Computed values

r2SCAN+U gives CdCo16Ge7O32 (P-43m) a ρ_calc of 5.86 g/cm3, an energy relative to competing phases of 37 meV/atom and a density of states at the Fermi level of 0.16 per eV per atom.
r²SCAN gives Rb2Au17 (R-3m) a ρ_calc of 15.16 g/cm3, an energy relative to competing phases of 39 meV/atom, an atomization energy per atom of 3.21 eV per atom and a density of states at the Fermi level of 0.27 per eV per atom.
r²SCAN gives PdTl2 (I4/mcm) a ρ_calc of 12.66 g/cm3, an energy relative to competing phases of 3 meV/atom, an atomization energy per atom of 2.92 eV per atom and a density of states at the Fermi level of 0.40 per eV per atom.
r²SCAN predicts that Co5Au3 (Cmmm) has a ρ_calc of 13.42 g/cm3, an energy relative to competing phases of 184 meV/atom, an atomization energy per atom of 4.05 eV per atom and a density of states at the Fermi level of 0.47 per eV per atom.
r²SCAN predicts that In24WSi23O72 (C2) has a ρ_calc of 4.86 g/cm3, an energy relative to competing phases of 94 meV/atom and an atomization energy per atom of 5.47 eV per atom.
r²SCAN predicts that Ti5VC3 (C2/m) has a ρ_calc of 4.67 g/cm3, an energy relative to competing phases of 68 meV/atom, an atomization energy per atom of 6.35 eV per atom and a density of states at the Fermi level of 0.59 per eV per atom.
r²SCAN predicts that UAl5 (Cmmm) has a ρ_calc of 5.62 g/cm3, an energy relative to competing phases of 73 meV/atom, an atomization energy per atom of 4.02 eV per atom and a density of states at the Fermi level of 0.62 per eV per atom.
r²SCAN gives NdTm3S6 (P2_1/m) a ρ_calc of 6.56 g/cm3 and an energy relative to competing phases of 35 meV/atom.